First-principles data

uranium dodecaboride (Fm-3m, no. 225) was studied in r²SCAN, where its net magnetic moment μ equals 0.0 Bohr magnetons per atom.